Simulation summary

crystal  space group  case  method  remark  result
tetragonal intermetallic Ti₄Nb₄Rh(110) surface  I4/mmm  13.6 Å thick layer  HSE06  -  density of states within about 0.2 eV of the Fermi level 1.001 states/eV per atom
orthorhombic titanium palladium indium antimonide (Ti₂Pd₂InSb)  Fdd2  point defect Cd_In, substitution level 1/4  r2SCAN+D3(BJ)-ATM  -  net spin moment of the cell 1 μB; largest spin moment on one atom 0.247 μB
tetragonal intermetallic TaW₅Au₂  P4̄m2  -  r2SCAN+SOC  doubtful: it includes the strain energy of another functional's geometry  energy of mixing from W3Au and Ta3Au in the Pm-3n structure -7.251 meV/atom
orthorhombic Cd₂Zn₂SSe₃  Amm2  point defect V_Zn⁰ (next to 4 Se), supercell of 32 atoms  BEEF-vdW  doubtful: the moment doesn't fit the electron count, so bands are partly filled on this k-mesh  net spin moment of the cell 1.091 μB; largest spin moment on one atom 0.169 μB
cubic intermetallic HfPdAgAl(110) surface  F4̄3m  13.6 Å thick layer  optB86b-vdW  -  density of states within about 0.2 eV of the Fermi level 0.587 states/eV per atom
orthorhombic scandium hafnium platinum silicide (ScHfPt₄Si₂)  Amm2  point defect V_Hf⁰, 32-atom host supercell, chemical potentials taken from the elemental phases  MACE-MPA-0 (machine-learned potential)  -  formation energy 3.47 eV
D019 MoCo3  P63/mmc  Zn substituting for Co, 1 in 18  r2SCAN  doubtful  density of states within about 0.4 eV of the Fermi level 0.775 states/eV per atom; spin polarisation near the Fermi level 5.50 %; net spin moment of the cell 7.478 μB; largest spin moment on one atom 1.087 μB
Ga4Al3N5P2  Cm  Si substituting for Ga (site 3 of 4), 1 in 8  r2SCAN  -  substitution energy 0.32 eV
Zr2PdS6  P-1  -  PBEsol  -  lattice constant a 3.444 Å; lattice constant b 5.669 Å; lattice constant c 9.887 Å; density 4.476 g/cm³; mean distance to the nearest neighbour 2.316 Å; mean distance from Zr to its 7 nearest neighbours 2.615 Å
trigonal In₂Ga₄As₃Sb₃  P31m  -  PBEsol  -  formation energy -0.16 eV/atom
monoclinic copper manganese bismuth selenide (CuMnBiSe₃)  P2₁/m  (010) slab, 5.9 Å thick layer  MACE-MPA-0 (machine-learned potential)  not the ground state  surface energy 0.30 J/m2
MgCd3Te4  P-43m  S substituting for Te, 1 in 16  r2SCAN  -  lattice constant a 6.487 Å; mean distance from the doped site to its 4 nearest neighbours 2.572 Å; change in volume per atom -2.111 %
Hf2CN  I41/amd  (001) surface, 9.1 Å film  rMS-RPBEl  -  density of states within about 0.2 eV of the Fermi level 0.160 states/eV per atom
tetragonal ordered Ta₀.₅Nb₀.₅Zn  P4mm  -  r2SCAN  -  density of states within about 0.4 eV of the Fermi level 0.779 states/eV per atom; energy of mixing from TaZn and NbZn in the P4/nmm structure 1.124 meV/atom
triclinic intermetallic Ag₉AuSn₄  P1  well-separated dopants  r2SCAN+SOC  doubtful: it includes the strain energy of another functional's geometry  interaction energy of the pair (negative for attraction) 0.000 eV
trigonal hafnium zirconium titanium sulfide (Hf₂ZrTiS₈)  P3m1  point defect V_S⁰ (site 6 of 8), 36-atom host supercell, chemical potentials taken from the elemental phases  rVV10  -  formation energy 1.69 eV
rhombohedral titanium platinum nickel germanide (Ti₄Pt₃NiGe₄)  R3m  point defect Pd_Ni, substitution level 1/4  LDA  doubtful: it includes the strain energy of another functional's geometry  substitution energy 0.01 eV
tetragonal intermetallic SrY₃Zn₄  P4/mmm  point defect V_Y⁰ (site 3 of 3), supercell of 32 atoms  r2SCAN  -  mean outward shift of the defect site's first shell of neighbours -0.352 Å; largest shift of a host atom 0.771 Å
lithium lanthanum arsenide (Li₃LaAs₂)  -  (101̄0) thin film, around 11 Å in thickness  LDA  -  electron affinity 3.85 eV
Hg10SSeTe8  P1  -  HSE06  -  computed gap between filled and empty levels 0.050 eV
orthorhombic strontium calcium gallium germanide (Sr₂CaGa₂Ge₂)  Immm  (010) slab, 9.2 Å thick layer  optB88-vdW  -  work function 3.39 eV
monoclinic TaW₂S₅Se  Cm  -  BEEF-vdW  -  formation energy -0.86 eV/atom
tetragonal intermetallic Pt₅Au₄  I4/mmm  -  MVS  -  density of states within about 0.4 eV of the Fermi level 0.722 states/eV per atom
orthorhombic Pb₂SnSSe₂  Imm2  -  vdW-DF  doubtful: the gap is so narrow that the bands may be inverted  mean electron effective mass 0.12 m_e